Q: What does r2SCAN give for oxygen in an interstitial position in NbGe$_2$ [Fddd] (remark: in a cell of 18 atoms)?
A: The single-atom oxygen binding energy in the host is 0.52 eV and the change in cell volume induced by one extra oxygen atom is 16.1 Å3.

Q: What does HSE06 give for BiCdSbO$_6$ [P312]?
A: The computed electronic band gap is 2.4 eV.

Q: What does r2SCAN give for ReSi2 [I4/mmm]?
A: The compression modulus is 242 GPa.

Task: estimate the r2SCAN result for Ca$_2$Hg$_3$CdO$_6$ [C2/m].
Answer: computed electronic band gap 2.2 eV